DFT results

We ran HSE06 on osmium on the zirconium site in monoclinic ZrO$_2$ (net spin 1 μB at charge +3 and 2 μB at charge +2) (remark: such values missed their lab check) and found that its emission linewidth at 0 K for electron capture by the +3 charge state is 0.52 eV.
When an In atom (bonded to 3 C, and to O of the surface) of intact adsorbed InMe3 on hydroxylated monoclinic HfO2(-111), with 2.3 terminal OH and 2.3 bridging OH per nm² (coverage 0.76 per nm²) is calculated with r2SCAN on r2SCAN+rVV10 geometries, the ground-state QTAIM charge of In is 1.44 e, the QTAIM charge of In in the presence of the core hole, including the hole's charge is 1.79 e and the extra electrons in the adsorbate's Bader volumes with the core hole relative to the ground state (overestimate of charge transfer) is 0.23.
We ran RPBE on epitaxial Al strained to the in-plane lattice of W(100) (remark: the same calculation in r2SCAN+rVV10 missed its lab check on wetting) and found that its ΔE per atom for adding monolayer 1 from unstrained bulk metal (< 0 for wetting) is -1.72 eV, its ΔE$_f$ (ML 2) per atom vs. unstrained bulk metal is 0.10 eV, its ΔE$_f$ (ML 3) per atom vs. unstrained bulk metal is -0.22 eV, its Δγ for the first monolayer, bulk-metal reference is -2.69 J m-2, its monolayer binding energy per adatom, relative to atoms in vacuum, for the first ML (> 0 if bound) is 4.87 eV and its energy per atom to bury the first monolayer beneath the top substrate layer is 2.22 eV.
We ran r2SCAN+rVV10 with HSE06 band edges on interstitial Ag in h-BN (space group P63/mmc) (remark: a lower state may be missing) and found that its ZPL position for hole capture by a center of charge 0 is 4.01 eV, its structural relaxation energy after a defect of charge 0 captures a hole is 0.71 eV, its average vibrational quantum for hole capture by a center of charge 0 is 90 meV, its lower-bound Huang-Rhys factor for capture of a hole by the defect with charge 0 is 7.9, its classical NMP hole-capture barrier (initial charge state 0) is 3.83 eV and its emission FWHM at 300 K for hole capture in charge state 0 is 0.62 eV.
When the reaction aniline → NHPh* + H* (by N-H scission) on unpassivated a-Al$_2$O$_3$ slab without adsorbates (1.11 nm² cell) is calculated with optB88-vdW//r2SCAN+rVV10 (remark: r2SCAN+rVV10 missed its lab check on barriers; one patch of a glass that a learned potential made), the activation barrier from the adsorbed state is 0.99 eV and the energy of the transition state with respect to the separated reactants is -0.83 eV.
When a wurtzite Al$_{0.67}$Sc$_{0.33}$N(0001) film sandwiched between N-terminated TaN(111) electrodes under short-circuit conditions (8 cation planes thick, ordered alloy with zigzag chains of the rarer cation, rock-salt TaN strained to fit the film, abrupt single-domain model, planes counted from the interface that the polarization points away from) is calculated with r2SCAN+rVV10 (remark: not checked against measurements; the electrode is strained by up to 5.4%; an electrode reconstructed), the DOS at the Fermi level in cation layer 1 is 0.0078 per eV per cation, the DOS at the Fermi level in cation layer 2 is 0.00062 per eV per cation, the DOS at the Fermi level in cation layer 3 is 5.9e-05 per eV per cation, the DOS at the Fermi level in cation layer 4 is 8.9e-06 per eV per cation, the DOS at the Fermi level in cation layer 5 is 3.4e-05 per eV per cation and the DOS at the Fermi level in cation layer 6 is 0.00019 per eV per cation.
We ran r2SCAN on r2SCAN+rVV10 geometries on a 180° ferroelectric domain wall lying in the (21$\bar{3}$0) plane of wurtzite Al$_{0.167}$Ga$_{0.833}$N (an IDB* with a kink every 2½ cells, whose step moves those kinks, one random arrangement of 216 sites) (remark: not checked against measurements) and found that its domain wall energy is 372 mJ/m².
We ran scalar-relativistic r2SCAN on an isolated pair of neutral K and Fe atoms (lowest electronic state found, spin-unrestricted) and found that its expectation value of the total spin-squared operator S² at r = 0.2 Å is 0.75, its expectation value of the total spin-squared operator S² at r = 0.25 Å is 0.75, its expectation value of the total spin-squared operator S² at r = 0.3 Å is 0.76, its expectation value of the total spin-squared operator S² at r = 0.35 Å is 0.76, its expectation value of the total spin-squared operator S² at r = 0.4 Å is 0.76 and its expectation value of the total spin-squared operator S² at r = 0.45 Å is 0.76.
We ran PBE0-D3(BJ) on r2SCAN+rVV10 geometries on one H2 molecule in a-Al$_2$SiO$_5$ (at one cell's lowest site, centred 2.37 Å from the nearest atom of the undisturbed glass, closest contact H to O 2.27 Å) (remark: not checked against measurements; a learned potential made the glass) and found that its E$_{sol}$ (vs. free gas, < 0 if bound) is -0.22 eV.
We ran r2SCAN+rVV10 on ordinary Ga–O bond in the vicinity of the interface of amorphous HfO$_2$ on amorphous InGaZnO$_4$ (1.4 Å into the amorphous InGaZnO4 from interface 1, total charge 0, reaction: among the atoms of Ga-O + HF, a step that breaks Ga-O, In-O, In-O, In-O, In-F, In-O, In-O, Zn-O, Zn-O, O-Hf, O-Hf and Hf-O and forms Ga-F, Ga-O, Ga-O, Ga-O, In-O, In-O, In-O, In-O, Zn-O, O-Hf, Hf-O, Hf-O and Hf-H) (remark: one path at one site in one model; may include a change elsewhere in the stack; not checked against measurements) and found that its reaction energy, ΔE is 1.15 eV.
We ran PBE0-D3(BJ) on the gas-phase reaction Ga(OMe)3 → GaH(OMe)2 + HCHO (remark: not checked against measurements) and found that its ΔH^‡(298 K), single step is 163.8 kJ/mol and its one-step entropy change on activation at 298 K and 1 bar is -11 J/(mol K).
When an O atom (bonded to 2 Ga and 1 Zn; 3.02 Å from the defect) at interstitial H (charge +1; as a hydroxyl; nearest metals Ga at 2.4 Å, Ga at 2.6 Å, Zn at 2.6 Å, Zn at 2.6 Å and Zn at 2.6 Å) in amorphous Ga-Zn oxide (Ga:Zn = 1:1) is calculated with LAK on r2SCAN geometries (remark: such values missed their lab check; a learned potential made the glass; includes a lasting rearrangement of the glass), the C_Q (e²qQ/h) of ¹⁷O is 5.70 MHz.
When nitrogen displaced off-center from the ruthenium lattice site in Ru (space group P6$_3$/mmc) is calculated with r²SCAN, the defect relaxation volume (216-site supercell) is -0.2 Å^3, the shortest defect–Ru distance is 1.93 angstrom, the Δr(N), displacement of the defect atom from the site centre is 1.04 angstrom and the Bader charge of the N defect atom is -0.93 e.
When CH$_3$CH$_2$CH$_2$ on Al/Sc-terminated Al$_3$Sc(111) is calculated with rev-vdW-DF2, the closest C(ads)–Al(surf) contact is 2.14 angstrom, the closest C(ads)–Sc(surf) contact is 2.43 angstrom, the closest H(ads)–Sc(surf) contact is 2.23 angstrom and the C–C bond length in the adsorbate is 1.53 angstrom.
We ran ωB97X-D3(BJ) on gaseous TiMeF3 (name: trifluoro(methyl)titanium) and found that its distance between Ti and C is 2.034 angstrom, its Ti–F interatomic distance (central atom to ligand) is 1.755 angstrom, its angle between the Ti–C and Ti–F bonds is 106 degrees and its θ_F-Ti-F is 113 degrees.
When a carbon interstitial in alpha-quartz SiO$_2$ (space group P3$_2$21) (charge 0, C1 symmetry, atom: the defect's C, with 1 O and 2 Si as neighbours) is calculated with r²SCAN, the on-site IFC along the stiffest principal axis (rest of the lattice fixed) is 70.5 eV/Å², the on-site IFC (intermediate axis, other atoms fixed) is 38.5 eV/Å² and the self-force constant along the softest principal axis with the rest of the lattice frozen is 11.5 eV/Å².
When the gas-phase ion-pair formation e⁻ + RuCl3 → RuCl2⁺ + Cl⁻ + e⁻ is calculated with ωB97M-V//ωB97X-D3(BJ) (remark: not checked against measurements), the thermochemical threshold at 0 K is 8.48 eV.
When an isolated neutral Na–In atom pair (lowest electronic state found, head-on collision, by centre-of-mass energy) is calculated with scalar-relativistic CCSD(T) (remark: not checked against measurements), the distance of closest approach at 1000 eV is 0.508 angstrom and the distance of closest approach at 3000 eV is 0.3383 angstrom.
When CH$_3$CH(CH$_3$)NCH on Al/Co-terminated CoAl(110) is calculated with rev-vdW-DF2, the closest C(ads)–Co(surf) contact is 1.90 angstrom, the closest C(ads)–Al(surf) contact is 2.44 angstrom, the closest N(ads)–Al(surf) contact is 1.95 angstrom, the closest N(ads)–Co(surf) contact is 2.03 angstrom, the length of the longest C-N bond within the adsorbed species is 1.49 angstrom and the maximum C-C bond length within the adsorbate is 1.53 angstrom.
When the aqueous conversion of [NbO(OH)4(H2O)]⁻ (distorted octahedral, singlet) to [NbO(OH)4]⁻ (square pyramidal, singlet) (balanced by liquid water) is calculated with PBE0-D3(BJ)/SMD//B3LYP-D4 with no outer waters (remark: not checked against measurements), the Gibbs energy change under standard-state conditions at 25 °C is -9.1 kJ/mol.
We ran r2SCAN+rVV10//rev-vdW-DF2 on the reaction Rh(CH2CHCHCH2)* + O* → Rh(CH2CHCHCH)* + OH* on Rh(111) (remark: the same calculation in rev-vdW-DF2 missed its lab check; the slab's lower magnetic state isn't used) and found that its barrier height from the separately adsorbed reactants is 1.60 eV.
When the conversion of adsorbed MoO$_2$F$_2$ and adsorbed silicon into adsorbed MoO$_2$F and adsorbed SiF on Mo(110) is calculated with rev-vdW-DF2 (remark: this method missed its lab check), the barrier height from the separately adsorbed reactants is 0.41 eV.
When the aqueous Sc(OH)F(H$_2$O)-OSc(OH)$_2$(H$_2$O) + HCl reaction (Sc–O cleavage, Sc$_2$O$_3$ cluster model) (3 further explicit waters, etchant at 1 mol/L, its parts already together, a path on which the metal first binds the new group) is calculated with PBE0-D3(BJ)/SMD//B3LYP-D4 (remark: this method missed its lab check; includes the metal's uptake of water; the metal may hold too few waters; forms with a further bridge, which can be much lower, were left out), the free energy of the pre-reaction complex with respect to the isolated reactants at 25 °C is -107.4 kJ/mol, the relative Gibbs energy of intermediate 1 (bond intact, new group other than H2O on the metal center, 25 °C, separated reactants = 0) is -95.1 kJ/mol, the Gibbs energy ΔG at 25 °C of transition state 2 (2 hydrogen transfers) referenced to infinitely separated reactants is -58.9 kJ/mol, the ΔG(separated reactants → Int2) at 25 °C, with the bond still intact and a new ligand other than water on the metal is -61.5 kJ/mol, the Gibbs free energy change from the isolated reactants to transition state 3 (scandium–oxygen bond scission) at 25 °C is -57.4 kJ/mol and the free energy of the product complex with respect to the isolated reactants at 25 °C is -86.2 kJ/mol.
When an isolated Ru adatom on Mg(0001) is calculated with transition-state theory on r2SCAN+rVV10 (remark: this method missed its lab check on barriers; the adatom is metastable, as it's lower once it enters or rearranges the surface; a lower route may have been missed; functionals disagree on its spin; the prefactor is assumed, and may be tenfold off; only a scale, as the barrier is under 3 kT), the atomic exchange rate per path, adatom with surface atom, at 400 °C is 1.3e+11 s⁻¹.